Computed values

amorphous ternary oxide containing indium and zinc in a mole ratio of 1 to 2, O atom (bonded to 4 Zn; 3.22 Å from the defect) at interstitial H (charge -1; as H on metal; nearest metals Zn at 1.7 Å, Zn at 1.7 Å, Zn at 2.6 Å, Zn at 2.7 Å and Zn at 2.9 Å) by DFT (r2SCAN) (remark: such values missed their lab check; a learned potential made the glass; usually not the lowest form at this charge; includes a lasting rearrangement of the glass) → ¹⁷O quadrupole coupling constant (C_Q) -1.87 MHz, EFG asymmetry parameter η 0.59
α-cristobalite SiO2(101) slab with 4.9 single Si–OH groups per square nanometer of surface, reaction Mg-O-H* + TiCl4 → Mg-O-TiCl3* + HCl (next cycle's ligand exchange; following O-H* + MgCp2 → O-Mg(C5H5)* + CpH and then O-Mg(C5H5)* + H2O → O-Mg(OH)* + CpH; the grafted Mg is bonded to two O and one OH of the surface), cell area 1.63 nm² by r2SCAN+rVV10 (remark: not checked against measurements; the reference surface relaxed to a lower form; the starting fragment isn't quite the equation's) → ΔE_rxn (separated reactants → separated products) -0.48 eV, energy of the separated products relative to the separated reactants for the best site identified -0.56 eV, energy of the adsorbed products relative to the separated reactants, prior to desorption -0.87 eV, desorption energy E_des of the gaseous product 0.40 eV